DFT results

formula	symmetry	case	method	surface energy [J/m^2]
Se₂Sn₃Te	Immm	(1 0 0) slab, thickness t = 4.4 Å	GGA-PBE	0.12